Simulation summary

Li1 S2 Yb1 [No. 166] was studied in r2SCAN, where its total magnetic moment per atom equals 0.00 μB/atom. Fe1 Pt1 V1 [No. 63] was studied in r2SCAN, where its total magnetic moment per atom equals 0.00 μB/atom. Co2 In5 Nb4 [No. 10] was studied in r2SCAN, where its total magnetic moment per atom equals 0.00 μB/atom. Within r2SCAN, Ti3Fe2 [P4/mmm] is found to have a total magnetic moment per atom of 0.00 μB/atom. Fe1 Ga2 O6 Sn1 [No. 1] was studied in r²SCAN+U, where its total magnetic moment per atom equals 0.40 μB/atom. Cd1 F6 Mg1 Pd1 [No. 163] was studied in r2SCAN, where its total magnetic moment per atom equals 0.00 μB/atom. ordered EuCd0.5Zn0.5 [No. 123] was studied in r2SCAN, where its total magnetic moment per atom equals 0.00 μB/atom. Within r2SCAN, Ag2 Al1 S6 Ti2 [No. 12] is found to have a total magnetic moment per atom of 0.00 μB/atom.